Crystal & Symmetry & Case & Theory & Remark & Result \\
\hline
MgZn2Te3 & Cc & Sb at the Mg position (SbMg) & the study of a defect in HSE06 (with r2SCAN+rVV10's lattice and size correction) & - & donor level below the CBM (HSE06) 1.03 eV; defect acceptor charge transition level (CTL) relative to EV from the HSE06 hybrid functional 1.80 eV; depth of the deepest CTL from the closest band edge (HSE06 hybrid functional) 1.03 eV \\
Cu2ZnSiTeSe3 & Cm & Fe on Cu's site & the study of a defect in HSE06 (with r2SCAN's lattice and size correction) & - & donor level below the CBM (HSE06) 0.43 eV; depth of the deepest CTL from the closest band edge (HSE06 hybrid functional) 0.43 eV \\
Hf3ZrO8 & P1 & Mo on Zr's site & the study of a defect in HSE06 (with r2SCAN's lattice and size correction) & - & donor level below the CBM (HSE06) 3.33 eV; defect acceptor charge transition level (CTL) relative to EV from the HSE06 hybrid functional 3.84 eV; depth of the deepest CTL from the closest band edge (HSE06 hybrid functional) 2.49 eV \\
rock-salt CaO & Fm-3m & Mo on Ca's site & the study of a defect in HSE06 (with r2SCAN's lattice and size correction) & - & donor level below the CBM (HSE06) 0.78 eV; defect acceptor charge transition level (CTL) relative to EV from the HSE06 hybrid functional 4.84 eV; depth of the deepest CTL from the closest band edge (HSE06 hybrid functional) 2.52 eV \\
Zn2TeSe & R3m & Al at the Zn position (AlZn) & a hydrogen-like model (on r2SCAN's band mass) & a hydrogen-like estimate & donor level below the CBM (HSE06) 0.02 eV; depth of the deepest CTL from the closest band edge (HSE06 hybrid functional) 0.02 eV \\
Bi4As2Se3 & P-3m1 & Hf at the Bi position (HfBi) & a hydrogen-like model (on r2SCAN+rVV10's band mass) & a hydrogen-like estimate & donor level below the CBM (HSE06) 0.00 eV; depth of the deepest CTL from the closest band edge (HSE06 hybrid functional) 0.00 eV \\
CdGa4P4S & R3m & Zr at the Cd position (ZrCd) & the study of a defect in HSE06 (with r2SCAN's lattice and size correction) & - & donor level below the CBM (HSE06) 0.66 eV; depth of the deepest CTL from the closest band edge (HSE06 hybrid functional) 0.92 eV \\
rutile SnO2 & - & Se at the Sn position (SeSn) & the study of a defect in HSE06 (with r2SCAN's lattice and size correction) & - & donor level below the CBM (HSE06) 1.21 eV; depth of the deepest CTL from the closest band edge (HSE06 hybrid functional) 1.21 eV \\